DFT results

| crystal | case | functional | remark | SAM formation energy per molecule vs the unfunctionalized surface and gas-phase precursor (negative if exothermic) [eV] | areal reaction energy ΔE/A (uncoated surface and gas as reference, ΔE < 0 favorable) [eV/nm²] |
|---|---|---|---|---|---|
| pristine MgO(100) | ordered monolayer of the alcohol C18H38O (R-OH → RO* + H*, R = octadecyl, H* on a surface anion), 3.25 molecules/nm², 2 per cell | rev-vdW-DF2 | not checked against measurements; protons moved, so the layer isn't quite the equation's product | -2.17 | -7.0 |